Computed values

Crystal  Symmetry  Method  net spin moment [μB/atom]
KFeF4  P-6m2  r²SCAN+U  0.00